| crystal | space group | case | method | remark | net magnetization [μB per atom] |
|---|---|---|---|---|---|
| TlLiNiF4 | I4mm | - | LDA+U | - | 0.29 |
| Ru2CoNi | R-3m | ε_biax = -1.2% in the (11-20) plane | revPBE | - | 0.24 |
| Cs2LiFeF6 | P-3m1 | in the Rb2LiFeF6 lattice | HSEsol | - | 0.50 |
| Eu3Pd3Bi4 | I-43d | - | PBE+U | - | 0.00 |
| CoNiCu2 | Pmm2 | uniaxial strain ε = +1.5% along [001] | LDA | - | 0.50 |
| Sr2CoMnO5 | P4/mmm | +1.2% uniaxial strain along [001] | BLYP | - | 0.61 |
| Mn2Fe2N | Cmmm | uniaxial strain ε = -2.25% along [001] | optB88-vdW | - | 1.08 |
| FePt2Ni4 | R-3m | - | r2SCAN | - | 0.99 |
| Mn6InGaC2 | P4/mmm | +1.5% biaxial strain in the (001) plane | TPSS | - | 1.26 |
| Mn3Pt20P6 | Fm-3m | - | PBE | - | 0.49 |
| TiCrN2 | P3m1 | - | vdW-DF-cx | - | 0.56 |
| hexagonal FeTe | P63/mmc | +0.5% uniaxial strain along [0001] | PBEsol | - | 0.74 |
| CrAl9Sn3Si5 | P-62m | - | PBE | - | 0.00 |
| Hf2Ti2N3 | R3m | - | r2SCAN | - | 0.11 |
| GdYN2 | P-6m2 | - | PBE | - | 1.75 |
| ScZrVMn | Pmmm | applied [100]–[010] shear of +4.5% | PBEsol | not the ground state | 1.02 |
| MnSbSe2I | C2/m | in the ferromagnetic phase | HSE06 | - | 1.00 |
| NaLaRu2O6 | I-42m | - | PBE | - | 0.36 |
| CeNi2Ga2 | I4/mmm | - | WC | doubtful | 0.11 |
| BaCu3Cr4O12 | R-3 | - | PBE+U | - | 0.25 |
| Mg3MnNi2 | Fd-3m | - | PBE | - | 0.57 |
| Mn2SnS4 | Cmmm | ε_biax = +1.2% in the (001) plane | PBEsol | - | 0.00 |
| AgGaVO4 | Imma | - | PBE+U | - | 0.00 |
| Ru7Pt | P4/mmm | - | vdW-DF | - | 0.33 |